DFT results

LAK predicts that an As-on-Si substitution (next to 5 Si, 3 Ta and 2 Ti) in Ta3TiSi8 [C222, No. 21] (6.25% As doping) has an electronic DOS in a window of about ±0.4 eV centered on the Fermi energy of 0.263 states/eV per atom.
DFT-PBE gives a neutral vacant O site (next to 6 Mg) in Mg5ZnO6 [C2/m, No. 12] (36 atoms per supercell, pure elements as reference) an E_f of 6.65 eV.